HfIrSb (Pnma) / rev-vdW-DF2 / calculated bandgap energy: 0.0 eV
thallium metaperiodate (I4_1/a) / HSE06 / calculated bandgap energy: 3.8 eV
Ag2MgF4 (Cmmm) / HSE06 / calculated bandgap energy: 3.0 eV
NbWO5Cl (P2_1) / r2SCAN+rVV10 / calculated bandgap energy: 2.5 eV